Relaxed structures from a DFT study of these cases:
- atomic Cl on the Rh(110) surface; 1.6 Cl atoms/nm²
- subsurface interstitial Cl under the Rh(110) surface; 1.6 Cl atoms/nm²
- inward diffusion of Cl at the Rh(110) surface; 1.6 Cl atoms/nm²
- outward diffusion of Cl at the Rh(110) surface; 1.6 Cl atoms/nm²
- the transition state for diffusion of Cl into the Rh(110) surface; 1.6 Cl atoms/nm²

They can include metastable forms, forms that only their symmetry keeps from distorting, and reference structures, such as a clean host or a free molecule. Many lattices were held, and may come from another functional. Learned potentials proposed many of the starting structures, and made any amorphous part.

A slab (1 Cl and 48 Rh atoms), relaxed in rev-vdW-DF2 with the first 12 atoms held:
49
Lattice="8.0755 0 0 -2.6918 7.6136 0 0 0 22.9" pbc="T T F"
Rh 5.832 0.634 5.5
Rh 1.346 1.903 5.5
Rh 4.935 3.172 5.5
Rh 0.449 4.441 5.5
Rh 4.038 5.71 5.5
Rh -0.449 6.979 5.5
Rh 0 0 6.846
Rh 3.589 1.269 6.846
Rh -0.897 2.538 6.846
Rh 2.692 3.807 6.846
Rh -1.794 5.076 6.846
Rh 1.794 6.345 6.846
Rh 5.834 0.635 8.14
Rh 1.343 1.903 8.14
Rh 4.938 3.173 8.14
Rh 0.447 4.441 8.14
Rh 4.039 5.712 8.14
Rh -0.45 6.978 8.14
Rh 0.001 0 9.541
Rh 3.59 1.269 9.526
Rh -0.897 2.538 9.541
Rh 2.691 3.807 9.526
Rh 6.28 5.076 9.541
Rh 1.794 6.345 9.536
Rh 5.829 0.634 10.817
Rh 1.352 1.906 10.811
Rh 4.929 3.17 10.811
Rh 0.452 4.442 10.817
Rh 4.036 5.709 10.817
Rh -0.447 6.981 10.817
Rh 3.587 1.27 12.197
Rh -0.897 2.538 12.179
Rh 2.694 3.806 12.197
Rh -1.791 5.077 12.183
Rh 1.794 6.345 12.18
Rh 5.38 7.612 12.183
Rh 1.341 1.902 13.541
Rh 4.94 3.175 13.541
Rh 5.826 0.637 13.564
Rh 0.455 4.44 13.564
Rh 4.037 5.706 13.568
Rh -0.448 6.984 13.568
Rh 8.072 0.002 14.766
Rh 3.599 1.242 14.827
Rh -0.897 2.538 14.764
Rh 2.681 3.834 14.827
Rh -1.791 5.074 14.766
Rh 1.794 6.345 14.765
Cl 3.138 2.537 16.742

A slab (1 Cl and 48 Rh atoms), relaxed in rev-vdW-DF2 with the first 12 atoms held:
49
Lattice="8.0755 0 0 -2.6918 7.6136 0 0 0 22.9" pbc="T T F"
Rh 5.832 0.634 5.5
Rh 1.346 1.903 5.5
Rh 4.935 3.172 5.5
Rh 0.449 4.441 5.5
Rh 4.038 5.71 5.5
Rh -0.449 6.979 5.5
Rh 0 0 6.846
Rh 3.589 1.269 6.846
Rh -0.897 2.538 6.846
Rh 2.692 3.807 6.846
Rh -1.794 5.076 6.846
Rh 1.794 6.345 6.846
Rh 5.832 0.634 8.141
Rh 1.346 1.904 8.138
Rh 4.935 3.173 8.141
Rh 0.45 4.441 8.139
Rh 4.038 5.71 8.144
Rh -0.45 6.979 8.139
Rh 3.59 1.272 9.533
Rh 7.178 2.535 9.533
Rh 2.695 3.808 9.539
Rh -1.794 5.08 9.531
Rh 1.794 6.341 9.531
Rh 5.381 7.612 9.539
Rh 5.828 0.633 10.817
Rh 1.346 1.903 10.809
Rh 4.939 3.174 10.817
Rh 0.445 4.439 10.804
Rh 4.038 5.71 10.827
Rh -0.445 6.981 10.804
Rh 3.595 1.271 12.175
Rh 7.172 2.536 12.175
Rh 2.697 3.811 12.181
Rh 6.275 5.075 12.188
Rh 1.8 6.346 12.188
Rh 5.379 7.61 12.181
Rh 0.453 4.427 13.502
Rh -0.453 6.994 13.502
Rh 5.821 0.616 13.587
Rh 1.346 1.903 13.552
Rh 4.946 3.191 13.587
Rh 4.038 5.71 13.607
Rh -0.004 0.015 14.763
Rh 3.584 1.283 14.758
Rh -0.891 2.524 14.758
Rh 2.696 3.792 14.763
Rh -1.73 5.098 14.832
Rh 1.73 6.323 14.832
Cl 0 5.711 16.415

A slab (1 Cl and 48 Rh atoms), relaxed in rev-vdW-DF2 with the first 12 atoms held:
49
Lattice="8.0755 0 0 -2.6918 7.6136 0 0 0 22.9" pbc="T T F"
Rh 5.832 0.634 5.5
Rh 1.346 1.903 5.5
Rh 4.935 3.172 5.5
Rh 0.449 4.441 5.5
Rh 4.038 5.71 5.5
Rh -0.449 6.979 5.5
Rh 0 0 6.846
Rh 3.589 1.269 6.846
Rh -0.897 2.538 6.846
Rh 2.692 3.807 6.846
Rh -1.794 5.076 6.846
Rh 1.794 6.345 6.846
Rh 5.821 0.634 8.125
Rh 1.357 1.912 8.129
Rh 4.94 3.173 8.14
Rh 0.447 4.441 8.14
Rh 4.031 5.71 8.123
Rh -0.444 6.977 8.138
Rh 3.594 1.26 9.54
Rh 7.174 2.546 9.535
Rh 2.689 3.798 9.524
Rh 6.28 5.073 9.547
Rh 1.806 6.334 9.531
Rh 5.377 7.603 9.48
Rh 5.775 0.64 10.812
Rh 1.388 1.945 10.811
Rh 4.925 3.167 10.827
Rh 0.453 4.451 10.831
Rh 4.026 5.654 10.826
Rh -0.409 6.946 10.832
Cl -0.065 0.325 11.836
Rh 3.567 1.256 12.22
Rh -0.907 2.569 12.218
Rh 2.698 3.807 12.182
Rh -1.774 5.044 12.186
Rh 1.796 6.338 12.198
Rh 4.048 5.711 13.504
Rh 4.936 3.157 13.573
Rh 0.442 4.441 13.601
Rh -0.439 6.961 13.638
Rh 5.805 0.631 13.682
Rh 1.376 1.928 13.703
Rh 3.594 1.271 14.814
Rh 7.178 2.507 14.815
Rh 2.721 3.817 14.828
Rh 6.248 5.07 14.806
Rh 1.813 6.343 14.841
Rh 5.353 7.591 14.812
Rh 4.014 5.742 16.045

A slab (1 Cl and 48 Rh atoms), relaxed in rev-vdW-DF2 with the first 12 atoms held:
49
Lattice="8.0755 0 0 -2.6918 7.6136 0 0 0 22.9" pbc="T T F"
Rh 5.832 0.634 5.5
Rh 1.346 1.903 5.5
Rh 4.935 3.172 5.5
Rh 0.449 4.441 5.5
Rh 4.038 5.71 5.5
Rh -0.449 6.979 5.5
Rh 0 0 6.846
Rh 3.589 1.269 6.846
Rh -0.897 2.538 6.846
Rh 2.692 3.807 6.846
Rh -1.794 5.076 6.846
Rh 1.794 6.345 6.846
Rh 5.832 0.634 8.144
Rh 1.349 1.903 8.14
Rh 4.935 3.171 8.144
Rh 0.446 4.442 8.123
Rh 4.038 5.712 8.141
Rh -0.45 6.979 8.132
Rh 0.007 0 9.532
Rh 3.601 1.266 9.546
Rh -0.894 2.54 9.53
Rh 2.688 3.808 9.527
Rh 6.267 5.072 9.539
Rh 1.789 6.346 9.528
Rh 5.841 0.631 10.828
Rh 1.352 1.896 10.814
Rh 4.934 3.17 10.834
Rh 0.449 4.448 10.816
Rh 4.032 5.713 10.815
Rh -0.454 6.982 10.848
Rh 3.583 1.254 12.187
Rh -0.891 2.538 12.162
Rh 2.705 3.805 12.17
Rh -1.8 5.098 12.167
Rh 1.765 6.358 12.154
Rh -2.673 7.601 12.185
Rh 1.352 1.878 13.506
Rh 0.432 4.491 13.481
Rh 5.845 0.627 13.588
Rh 4.918 3.156 13.606
Rh 4.045 5.711 13.569
Rh 3.55 1.213 14.749
Rh -1.763 5.099 14.733
Rh 1.761 6.339 14.734
Rh -0.864 2.545 14.78
Rh 2.652 3.779 14.783
Rh -2.625 7.6 14.751
Rh 0.445 4.449 15.989
Cl 1.951 0.2 16.192

A slab (1 Cl and 48 Rh atoms), relaxed in rev-vdW-DF2 with the first 12 atoms held:
49
Lattice="8.0755 0 0 -2.6918 7.6136 0 0 0 22.9" pbc="T T F"
Rh 5.832 0.634 5.5
Rh 1.346 1.903 5.5
Rh 4.935 3.172 5.5
Rh 0.449 4.441 5.5
Rh 4.038 5.71 5.5
Rh -0.449 6.979 5.5
Rh 0 0 6.846
Rh 3.589 1.269 6.846
Rh -0.897 2.538 6.846
Rh 2.692 3.807 6.846
Rh -1.794 5.076 6.846
Rh 1.794 6.345 6.846
Rh 5.834 0.633 8.138
Rh 4.932 3.172 8.126
Rh 0.444 4.441 8.125
Rh 4.035 5.717 8.136
Rh -0.443 6.981 8.144
Rh 1.337 1.901 8.153
Rh 0.004 0.003 9.538
Rh 3.599 1.276 9.547
Rh 7.175 2.528 9.521
Rh 2.718 3.809 9.507
Rh 6.275 5.07 9.531
Rh 1.81 6.342 9.542
Rh 5.843 0.63 10.824
Rh 1.353 1.866 10.833
Rh 4.952 3.161 10.828
Rh 0.39 4.452 10.771
Rh 4.07 5.723 10.809
Rh -0.456 6.982 10.837
Rh 3.619 1.241 12.173
Rh -0.885 2.527 12.19
Cl 2.202 3.963 12.181
Rh 6.249 5.07 12.181
Rh 1.804 6.373 12.207
Rh -2.685 7.612 12.203
Rh 4.936 3.168 13.504
Rh 5.843 0.619 13.559
Rh 4.059 5.705 13.634
Rh -0.449 6.977 13.626
Rh 1.339 1.866 13.695
Rh 0.386 4.44 13.693
Rh 3.634 1.272 14.802
Rh 7.139 2.491 14.841
Rh 1.83 6.324 14.811
Rh 5.371 7.603 14.794
Rh 2.755 3.822 14.871
Rh 6.251 5.06 14.854
Rh 4.92 3.183 16.059

A slab (1 Cl and 48 Rh atoms), relaxed in rev-vdW-DF2 with the first 12 atoms held:
49
Lattice="8.0755 0 0 -2.6918 7.6136 0 0 0 22.9" pbc="T T F"
Rh 5.832 0.634 5.5
Rh 1.346 1.903 5.5
Rh 4.935 3.172 5.5
Rh 0.449 4.441 5.5
Rh 4.038 5.71 5.5
Rh -0.449 6.979 5.5
Rh 0 0 6.846
Rh 3.589 1.269 6.846
Rh -0.897 2.538 6.846
Rh 2.692 3.807 6.846
Rh -1.794 5.076 6.846
Rh 1.794 6.345 6.846
Rh 5.857 0.656 8.149
Rh 1.321 1.884 8.148
Rh 4.967 3.168 8.146
Rh 0.421 4.431 8.14
Rh 4.065 5.724 8.14
Rh -0.482 6.986 8.146
Rh 2.737 3.681 9.406
Rh 1.747 6.473 9.409
Rh -1.794 5.076 9.538
Rh 0.018 0.038 9.578
Rh 3.588 1.272 9.622
Rh 7.164 2.503 9.576
Rh 5.835 0.643 10.919
Rh 1.344 1.893 10.925
Rh 4.953 3.163 10.917
Rh 0.218 4.355 10.938
Rh 4.269 5.802 10.937
Rh -0.464 6.987 10.916
Cl 2.247 5.07 10.99
Rh 3.592 1.268 12.316
Rh 0.024 0.034 12.358
Rh 7.154 2.503 12.359
Rh -1.793 5.075 12.392
Rh 2.748 3.667 12.568
Rh 1.741 6.482 12.558
Rh 5.856 0.655 13.767
Rh 1.319 1.881 13.77
Rh 4.968 3.166 13.785
Rh 0.449 4.436 13.799
Rh 4.044 5.713 13.803
Rh -0.478 6.986 13.777
Rh 3.591 1.263 14.942
Rh -0.89 2.537 14.973
Rh -1.791 5.077 14.966
Rh 5.376 7.612 14.973
Rh 2.699 3.799 15.075
Rh 1.788 6.351 15.067

A slab (1 Cl and 48 Rh atoms), relaxed in rev-vdW-DF2 with the first 12 atoms held:
49
Lattice="8.0755 0 0 -2.6918 7.6136 0 0 0 22.9" pbc="T T F"
Rh 5.832 0.634 5.5
Rh 1.346 1.903 5.5
Rh 4.935 3.172 5.5
Rh 0.449 4.441 5.5
Rh 4.038 5.71 5.5
Rh -0.449 6.979 5.5
Rh 0 0 6.846
Rh 3.589 1.269 6.846
Rh -0.897 2.538 6.846
Rh 2.692 3.807 6.846
Rh -1.794 5.076 6.846
Rh 1.794 6.345 6.846
Rh 5.837 0.634 8.144
Rh 1.339 1.898 8.135
Rh 4.95 3.167 8.132
Rh 0.426 4.44 8.119
Rh 4.048 5.731 8.118
Rh -0.453 6.976 8.147
Rh 2.704 3.765 9.417
Rh 0.006 0.019 9.55
Rh 3.592 1.249 9.546
Rh 6.268 5.074 9.541
Rh 1.768 6.379 9.517
Rh -0.877 2.515 9.551
Rh 5.854 0.641 10.844
Rh 4.998 3.132 10.827
Rh 0.344 4.434 10.822
Rh 4.127 5.802 10.837
Rh 1.343 1.866 10.924
Rh -0.499 6.971 10.858
Cl 2.529 4.404 11.516
Rh 3.647 1.156 12.142
Rh 0.014 0 12.337
Rh -0.868 2.491 12.285
Rh 6.264 5.054 12.273
Rh 1.683 6.35 12.319
Rh 2.522 3.088 13.193
Rh 5.798 0.56 13.602
Rh 4.995 3.084 13.556
Rh -0.541 6.962 13.691
Rh 0.326 4.377 13.842
Rh 3.867 5.457 13.767
Rh 1.015 1.621 14.381
Rh 3.554 1.292 14.842
Rh 6.145 4.98 14.871
Rh 1.711 6.376 14.919
Rh 6.914 2.445 15.031
Rh 5.081 7.272 15.026
Rh 2.323 3.955 15.483
